Computed values

Formula, Case, Theory, Result
CH2CNCH adsorbed on Co/Si-terminated CoSi2(110), -, rev-vdW-DF2, "shortest C-Si distance (adsorbate C, surface Si) 1.90 angstrom; shortest C-Co distance (adsorbate C, surface Co) 2.02 angstrom; shortest N-Si distance (adsorbate N, surface Si) 1.82 angstrom; largest C-H bond length inside the adsorbate 1.10 angstrom; largest C-N bond length inside the adsorbate 1.45 angstrom; C–C bond length in the adsorbate 1.41 angstrom"
cyclo[CH2CH2CH2CHCHCH]* on Si-terminated hexagonal MoSi2(10-11), -, rev-vdW-DF2, "shortest C-Si distance (adsorbate C, surface Si) 1.95 angstrom; length of the longest C-C bond within the adsorbed species 1.54 angstrom"
Ni(EtCp)2 adsorbed on Ni/Si-terminated NiSi(111) precovered with 3.9 CH3 per nm², A = 1.54 nm², rev-vdW-DF2, "shortest C-Si distance (adsorbate C, surface Si) 1.97 angstrom; length of the longest C-C bond within the adsorbed species 1.55 angstrom; largest Ni-C bond length inside the adsorbate 2.14 angstrom"